Crystal	Space group	Functional	Remark	Formation energy from the elements [eV atom⁻¹]
hexagonal YSc2Al6	P6/mmm	r2SCAN meta-GGA	-	-0.51
stannite-type copper zinc germanium selenide	-	PET-MAD-S 1.6 (machine-learned potential)	-	-0.44
rhombohedral Co3Ni2	R-3m	r2SCAN-L	doubtful: it includes the strain energy of another functional's geometry	0.01
orthorhombic HfNiRu5Zn	Amm2	r2SCAN meta-GGA	-	-0.01
orthorhombic PtAl3	Pnma	DFT-LDA	doubtful: it includes the strain energy of another functional's geometry	-0.69
monoclinic Li4Sc3InTe8	C2/m	r2SCAN meta-GGA	-	-1.18
triclinic Co6Ni5	P-1	MACE-MPA-0 (machine-learned potential)	-	0.00
BaAu2InSn	I-4m2	GGA-PBEsol	-	-0.59
tetragonal LaCu6Si2	P4/mmm	r2SCAN+SOC	doubtful: it includes the strain energy of another functional's geometry	-0.30
Cu6HfZr2As6	P-31m	PET-OMAD-S (machine-learned potential)	-	-0.46
monoclinic Ag2GeTe3	Cc	GGA-PBEsol	-	-0.02
monoclinic Sn11Si	C2	MACE-MPA-0 (machine-learned potential)	-	0.12
Y3Al2N5	Immm	rev-vdW-DF2	doubtful: it includes the strain energy of another functional's geometry	-1.41
monoclinic Sr2BaCd3Pb2Te8	C2/m	DFT-LDA	doubtful: it includes the strain energy of another functional's geometry	-0.76
Sc4Ag2CuAl	R-3m	r2SCAN+D3(BJ)-ATM	doubtful: it includes the strain energy of another functional's geometry	-0.33
rhombohedral In3Ga3PAs5	R3	HSE06 hybrid DFT	-	-0.37